Simulation summary

According to r2SCAN meta-GGA, ordered Ba0.2Sr0.8O (#160) has a shear modulus μ of 48 GPa and a modulus of elasticity of 122 GPa.
At the r²SCAN+rVV10 level, SnZnCu2Te2Se2 (#5) shows a shear modulus μ of 25 GPa and a modulus of elasticity of 66 GPa.